Simulation summary

At the DFT-r2SCAN level, rhombohedral Al3MgO8Sb (space group R-3m) shows an energy of formation of -2.59 eV per atom.
At the DFT-r2SCAN level, triclinic BaFe2GeSe6 (space group P-1) shows a net moment of 0.00 μB per atom.
At the r²SCAN+U level, Co2VO5 (space group C2/m) shows a calculated band gap of 0.75 eV.
According to r²SCAN+U, tetragonal O5V4 (space group I4/m) has a largest atomic moment of 1.78 μB, a magnetisation of 0.00 T and a lead of parallel spins over the best other order of -244 meV per magnetic atom.
According to r²SCAN+rVV10, orthorhombic Mg2Se4Sr (011) (space group Immm) has a surface energy of 0.56 J/m².
According to DFT-r2SCAN, orthorhombic Cr2P3V (space group Pnma) (spin-unpolarized) has a calculated band gap of 0.00 eV.
According to DFT-r2SCAN, orthorhombic CaCr6Sn (space group Cmcm) has a volume of 17.3 Å³ per atom.
At the DFT-r2SCAN level, rhombohedral AsGaGe2 (space group R3m) shows a density of 5.26 g/cm³, an energy above competing phases of 24 meV/atom and a cohesive energy of 3.57 eV/atom.